[r²SCAN+rVV10] Si32P4O74 model of phosphosilicate glass with one phosphorus atom per eight silicon atoms, reaction P=O + H2O → P(OH)-OH of one molecule with one P=O bond, at one 1.45 Å bond picked as typical, with the attacked P bonded to O at 1.45, O at 1.57, O at 1.57 and O at 1.58 Å, and the double bond's O to 1 P, before the molecule comes (remark: the glass is a bond-switching model): Bader atomic charge Q of the attacked phosphorus centre = 3.76 e, Bader atomic charge of O in the double bond = -1.47 e